DFT results

When the (100) face of IrMg2Si2 [P4/mbm] (9.3 Å thick film) is calculated with MS1, the E_vac − EF is 4.0 eV.
When vanadium at the Mo position in a sheet of MgTeMoO6 (1 of 4 replaced) is calculated with DFT (PBEsol) (remark: doubtful), the E_vac − EF is 7.8 eV.
When the (010) face of Ag2Au3Ba3 [Cmcm] (11.6 Å thick film) is calculated with DFT (LDA), the E_vac − EF is 1.6 eV.
When the (11-20) face of InPd2Sr [R-3m] (11.5 Å thick film) is calculated with HSE12s+SOC, the E_vac − EF is 3.6 eV.
When the (010) face of Mo2WVSi8 [Cmm2] (11.7 Å thick film) is calculated with hybrid DFT (HSE06), the E_vac − EF is 4.5 eV.
We ran DFT (r2SCAN) on the (001) face of Hf2Sb [I4/mmm] (18.9 Å thick film) and found that its E_vac − EF is 4.2 eV.
We ran DFT (r2SCAN) on the (100) face of Nb5Ta4 [I4/mmm] (4.9 Å thick film) and found that its E_vac − EF is 3.7 eV.
We ran hybrid DFT (HSE06) on a two-dimensional (2D) nanosheet of SnZrS2Te2 (remark: doubtful) and found that its E_vac − EF is 5.7 eV.
When the (010) surface of Ca5LaN4 [C2/m] (3.6 Å film) is calculated with r2SCAN+SOC, the E_vac − EF is 2.2 eV.
When the (10-10) face of Pt3SrSi2 [P63/mmc] (3.6 Å thick film) is calculated with SCAN+rVV10, the E_vac − EF is 4.2 eV.
As measured, Ni2Si (Pnma) has a work function of 4.9 eV. We ran hybrid DFT (HSE06) on the (100) face of Ni2Si (dinickel silicide) [P4/nmm] (8.5 Å thick film) and found that its E_vac − EF is 4.8 eV.
When the (100) surface of YCuBi2 [P4/nmm] (6.7 Å film) is calculated with hybrid DFT (HSE06), the E_vac − EF is 4.3 eV.
We ran DFT (r2SCAN) on the (110) surface of LaZnAl [C2/m] (11.8 Å film) and found that its E_vac − EF is 3.1 eV.
When In at the W position in a sheet of MoWS3Se (1 of 6 replaced) is calculated with DFT (r2SCAN) (remark: doubtful), the E_vac − EF is 5.7 eV.
When the (100) surface of V5Al2 [C2/m] (4.6 Å film) is calculated with DFT (r2SCAN), the E_vac − EF is 3.8 eV.
We ran hybrid DFT (HSE06) on the (100) surface of SrNiGe2 [Cmmm] (10.3 Å film) and found that its E_vac − EF is 3.6 eV.
We ran MVS on the (110) face of WTa2C3 [I4/mmm] (8.8 Å thick film) and found that its E_vac − EF is 3.6 eV.
We ran TASK on Br at the Se position in a sheet of Ge2SeTe (with 25% bromine and +0.75% equibiaxial strain in the sheet plane) (remark: doubtful) and found that its E_vac − EF is 3.0 eV.
When the (100) face of In5Hf2 [P4/mbm] (15.3 Å thick film) is calculated with optB86b-vdW, the E_vac − EF is 4.0 eV.
We ran DFT (PBEsol) on a (110) slab of AgYMg2 (with a thickness of about 7 Å) and found that its E_vac − EF is 3.6 eV.
We ran DFT (LDA) on the (100) face of Sc5SeS5 [C2/m] (5.5 Å thick film) and found that its E_vac − EF is 3.8 eV.
We ran r2SCAN+rVV10 on the (110) surface of Ta3MnRu2 [P4/mmm] (6.4 Å film) and found that its E_vac − EF is 4.8 eV.
When the (001) face of Ga4Rh [P-421c] (6.5 Å thick film) is calculated with DFT (r2SCAN), the E_vac − EF is 4.6 eV.
When the (11-20) face of CuSr [R-3m] (8.5 Å thick film) is calculated with DFT (LDA), the E_vac − EF is 3.0 eV.